We ran HSE06//r²SCAN+rVV10 on initially bare Si(100), with buckled dimers (p(2×2)), after adsorbing 5.1 Br per nm² (1.18 nm² cell) (remark: r2SCAN+rVV10 missed its lab check on level shifts) and found that its surface-modification-induced change in vacuum level relative to the electrostatic potential at the slab center is 0.47 eV.
When hydroxylated monoclinic HfO2(-111) at 2.3 terminal and 2.3 bridging OH per 100 Å², after adsorbing 4.6 HCl per 100 Å² (1.31 nm² surface cell) is calculated with HSE06//r²SCAN+rVV10, the surface-modification-induced change in vacuum level relative to the electrostatic potential at the slab center is 1.21 eV.